First-principles data

r²SCAN+rVV10 run on GeSbAsTe in R3m finished: shear modulus G = 21 GPa, Young's modulus (Y) = 52 GPa